Crystal  Space group  Method  α_direct at λ = 589 nm [per μm]  Theoretical maximum power conversion efficiency of a 0.5 μm thick solar cell from direct absorption [%]
Rb2NaIrO6  Fm-3m, no. 225  r²SCAN shifted to the HSE06 gap  3.6  24.6
Cs2ThUS6  Fm-3m, no. 225  r²SCAN+rVV10 shifted to the HSE06 gap  3.4  14.6
Ge3As4  P-43m  r²SCAN shifted to the HSE06 gap  37  15.9
Y2HgS4  Fd-3m, no. 227  r²SCAN+rVV10 shifted to the HSE06 gap  2.6  29.5
spinel Lu2CdSe4  -  r²SCAN+rVV10 shifted to the HSE06 gap  1.2  21.1
SrCu4Sn  F-43m  r²SCAN shifted to the HSE06 gap  120  5.3
InVF3  Pm-3m  r²SCAN+U shifted to the HSE06 gap  0.00  4.6
Ac2Pa2O7  Fd-3m, no. 227  r²SCAN shifted to the HSE06 gap  4.6  29.2
half-Heusler LaPdBi  -  r²SCAN+rVV10 shifted to the HSE06 gap  53  9.4
Cd6SnO8  Fm-3m, no. 225  r²SCAN shifted to the HSE06 gap  0.21  6.9
uranium(IV) oxide  Fm-3m, no. 225  r²SCAN+U shifted to the HSE06 gap  0.00  12.7
NaLi2Bi  Fm-3m, no. 225  r²SCAN shifted to the HSE06 gap + spin-orbit coupling  11  2.8